First-principles data

An O atom (neighbours Zn at 1.93 Å (which has 4 O), Zn at 1.93 Å (4 O), Zn at 1.93 Å (4 O)) in amorphous In-Ga-Zn oxide (In:Ga:Zn = 2:1:3) (defect-free, quenched sample 2, 1 eV broadening, energy scale calibrated to ZnO's measured peak) was studied in r²SCAN with half a core hole (remark: not checked against measurements; a learned potential made the glass), where its X-ray absorption cross section at the single peak of the oxygen K edge equals 1.49 Mb.
a HfSe2-supported HfSSe layer (Se-Hf-S bottom to top) under the AbC AcB → AbC BaC sliding transition (stacking listed bottom to top, anions in uppercase, layers strained to a common in-plane lattice constant) was studied in LDA (remark: not checked against measurements; rough, as the gap is nearly or fully closed), where its change in the electrostatic potential jump, upper minus lower vacuum equals -228.6 mV, its out-of-plane 2D switchable polarisation (magnitude of ΔPz/2) equals 1.012 pC/m, its Eb for sliding out of AbC AcB stacking equals 14.67 meV per unit cell, its sliding energy barrier per unit area, starting from AbC AcB stacking equals 1.274 meV/Å², its Eb for sliding out of AbC BaC stacking equals 11.18 meV per unit cell and its peak interlayer shear stress out of AbC AcB stacking equals 295 MPa.
Within r²SCAN on HSE06 geometries, W replacing Hf next to H at an interstitial site in HfZrO4 (space group No. 7) (polar orthorhombic phase, Hf and Zr in alternate (001) planes, charge -1, spin 1, about C1 symmetry, nucleus: H with 1 W at 1.70 Å and 1 Zr at 2.03 Å, part of the defect, 1.7 Å from the atom with the most spin) is found to have an A_iso(¹H) of -31.8 MHz, an axial component b of the ¹H hyperfine tensor (with A∥ = a + 2b) of 9.64 MHz and a spin density integrated over the atom's Voronoi cell of 0.075 electrons.
Within transition-state theory on RPBE//r²SCAN+rVV10, the reaction (O)2Si(OEt)2* + H2O → (O)2Si(OH)(OEt)* + EtOH (co-reactant's ligand exchange; following O-H* + Si(OEt)4 → O-Si(OEt)3* + EtOH and then O-H* + O-Si(OEt)3* → (O)2Si(OEt)2* + EtOH; the grafted Si is bonded to two O of the surface) on amorphous SiO2 with a surface OH density of 4.1 nm⁻² (simulation cell of area 1.45 nm²) (remark: r2SCAN+rVV10 missed its lab check on barriers; one patch of a glass that a learned potential made) is found to have a log10 of the reaction rate per free site (s⁻¹) from the gas phase at 1 Torr and 100 °C of -19.8, a log10 of the reaction rate per free site (s⁻¹) from the gas phase at 1 Torr and 200 °C of -15.5, a log10 of the reaction rate per free site (s⁻¹) from the gas phase at 1 Torr and 300 °C of -12.7 and a log10 of the reaction rate per free site (s⁻¹) from the gas phase at 1 Torr and 400 °C of -10.7.
Within HSE06-D3(BJ)//r²SCAN+rVV10, the etch step (*Si)SiHF2 + H(g) → *Si• + SiH2F2(g) (H• breaking the last Si-Si back bond) on Si(111) terminated with one H per outermost Si atom (cell area 1.15 nm²) (remark: not checked against measurements) is found to have a reaction energy from the separated reactants to the separated products of -0.90 eV, an energy change from the separated reactants to the products as adsorbed, desorption not included of -1.19 eV and a desorption energy of the gaseous reaction product of 0.29 eV.
An ordered monolayer of C6H6O (R-OH → RO* + ½ H2, R = phenyl) on bare Ni(111) surface (3.85 molecules/nm², 2 per cell) was studied in optB88-vdW on rev-vdW-DF2 geometries (remark: this kind of calculation missed its lab check; such changes were mostly too negative; noisy by about 0.05 eV; a ring has leant over, and binds through its carbons), where its overlayer-induced change in work function ΔW equals -1.40 eV.
Sc replacing Zr next to Ta replacing Zr in baddeleyite (ZrO2) (charge +1, spin 1/2, about C1 symmetry, nucleus: Ta with 7 O at 1.94 to 2.22 Å, part of the defect, 4.83 Å from the atom with the most spin) was studied in HSE06 (remark: transition-metal guests' couplings missed their lab check; the PAW potential made test molecules' isotropic parts too large; the isotropic part lacks core polarization; in a test radical the isotropic part was over 25% off the all-electron value), where its Fermi contact term of the ¹⁸¹Ta hyperfine coupling equals -0.81 MHz.
Within r²SCAN+rVV10, one Ti atom adsorbed on a freestanding 1H-MoS2 monolayer bearing one upper-surface V_S, at 2% biaxial tension (transition state for permeation through the layer) is found to have a h above the central plane of the sheet of 0.55 Å, a q_Bader(Ti) of 1.33 e, a Hirshfeld moment on Ti of 0.52 μB, a spin moment of the whole cell (N↑ − N↓) of 2 μB, a shortest titanium–sulfur distance of 2.37 Å and a shortest titanium–molybdenum distance of 2.43 Å.